- ZrRhPdAg (space group Pmmm): SOGGA power reflection coefficient at 589 nm 61.83 %, refractive index at 589 nm 6.035, optical extinction coefficient at a wavelength of 589 nm 3.708, refractive index at 193 nm 1.208, optical extinction coefficient at a wavelength of 193 nm 2.022
- Fe4Co2SiGe (space group Pmn2_1), (2,2) superlattice: r2SCAN meta-GGA power reflection coefficient at 589 nm 60.94 %, refractive index at 589 nm 3.231, optical extinction coefficient at a wavelength of 589 nm 3.897, refractive index at 193 nm 2.161, optical extinction coefficient at a wavelength of 193 nm 1.855